DFT results

formula  space group  theory  result
Mo3PN4  P-42c  r²SCAN+rVV10  average volume per atom 11 Å³/atom
Nb7S9  #146  r²SCAN+rVV10  formation enthalpy -1.2 eV/atom
ordered Zr1.5Ti0.5O3  #146  r2SCAN  incompressibility 186 GPa
LaAsSe  #12  r²SCAN+rVV10  G 41 GPa; Young modulus 101 GPa
Hf3Nb2Ge3  P63/mcm  r2SCAN  crystallographic density Dx 10.76 g/cm³; ΔE vs. competing phases -1 meV per atom; E_coh 6.18 eV/atom; density of states at the Fermi energy 0.54 per eV per atom
tristrontium aluminate  #139  r2SCAN  crystallographic density Dx 4.83 g/cm³; ΔE vs. competing phases 43 meV per atom; E_coh 5.86 eV/atom
Zr2N2Te  #194  r²SCAN+rVV10  magnetic moment 0.0 μB/atom
AgInCr4Se8  F-43m  r2SCAN  crystallographic density Dx 5.63 g/cm³; ΔE vs. competing phases -30 meV per atom; E_coh 3.60 eV/atom